With PBE, we obtain for LaScAl2O6 (I-42m) (remark: doubtful: it includes the strain energy of another functional's geometry) a heat of formation of -3.1 eV per atom.

With MACE-MPA-0 (machine-learned potential), we obtain for tetragonal SnTiO3 (P4mm) (remark: doubtful: it relaxed to a cell whose proportions differ from the given one's by over 8%) a V/N of 15 A^3/atom.

With MACE-MPA-0 (machine-learned potential), we obtain for L12 AlPt$_{3}$ a V/N of 15 A^3/atom.

Calculations on Mg4Zn3O7 (R3m) (at 8 GPa) with mBJ yield a calculated energy gap of 4.2 eV.

With GFN1-xTB (tight binding), we obtain for body-centered cubic niobium a longitudinal sound velocity v$_{l}$ (polycrystalline) of 4.250 km/s, a polycrystalline shear wave velocity of 2.046 km/s and a θ$_{D}$^el of 256.4 K. As measured, it has a longitudinal speed of sound of 5.1 km/s (298 K), a transverse speed of sound of 2090 m/s, or 2.09 km/s and a Debye temperature of 275 K (bcc, calorimetric, approximate).

Calculations on IrPt$_{3}$Si$_{4}$ (Pm) (under biaxial strain of +1.2% in the (010) plane) with SCAN yield a calculated energy gap of 0.0 eV.

Calculations on CoNiGeSi (P2$_{1}$) with PBEsol yield a DOS at E$_{F}$ of 0.460 states/eV per atom.

With PBE, we obtain for ScInN2 (P4/mmm) (at 4.5 GPa) (remark: without LO-TO splitting) an ω$_{max}$(Γ) of 511 cm^-1.

With MACE-MPA-0 (machine-learned potential), we obtain for Mn6Pt5Cu (Pmmm) a V/N of 15 A^3/atom.

With BLYP, we obtain for Mg2Ag3In3 (P-6m2) a density of electronic states g(E) within roughly 0.2 eV on either side of the Fermi level of 0.319 states/eV per atom.

Calculations on Cu$_{3}$Co (Imm2) with WC yield a density of electronic states g(E) within roughly 0.2 eV on either side of the Fermi level of 0.809 states/eV per atom, a ⟨v$_{F}$⟩ of 2.995 10⁵ m/s, a DOS spin polarization near E$_{F}$ of -51.25 % and a largest local spin magnetic moment μ$_{spin}$ of 1.381 μ_B.

Calculations on Ba$_{2}$GdBiO$_{6}$ (Fm$\bar{3}$m) with PBE+U yield a largest local spin magnetic moment μ$_{spin}$ of 6.830 μ_B.